- initially bare RuAl(110), after adsorbing 1.0 N per nm², 1.00 nm² cell: r²SCAN+rVV10 (remark: from a provisional projection; r2SCAN+rVV10's magnetism here may be an artefact) mean N-Ru ICOHP (added N bonded to 1 Al and 2 Ru) -6.20 eV, mean N-Ru bond order ICOBI (added N bonded to 1 Al and 2 Ru) 0.98, mean N-Al ICOHP (added N bonded to 1 Al and 2 Ru) -4.77 eV, mean N-Al bond order ICOBI (added N bonded to 1 Al and 2 Ru) 0.53